Calculated properties

| formula | system | method | remark | result |
|---|---|---|---|---|
| unsupported (011) nanosheet comprising 8 cationic layers of orthorhombic Pca21-ZrO<sub>2</sub> | bulk polarization along c, 1×2 supercell, F⁻ bound to the positive termination and F in place of O on the negative one, 1 of each per 76 Å² cell | one-shot HSE06 on r2SCAN+rVV10 orbitals and geometries | not checked against measurements; includes the effect of the field from its faces' net charge; the bare film is only metastable; it may have no barrier to the lower form; only metastable | energy change from the bare film (per pair of charges put on the faces, taking up HF and giving off H2O, negative if favorable) -4.480 eV |
| hexagonal lanthana | point defect Cr<sub>La</sub>, charge q = +1, electron spin 1, symmetry ≈ C_3v | PBEsol on HSE06 geometries | - | net spin on all the Cr atoms 1.77 electrons; net spin on all the La atoms 0.04 electrons; net spin on all the O atoms 0.19 electrons |